DFT results

## Ti2CuNiAl10 in Pm
mBEEF results
remark: doubtful: it includes the strain energy of another functional's geometry
enthalpy of mixing ΔH_mix from the R3m end members TiCuAl5 and TiNiAl5: 2.131 meV/atom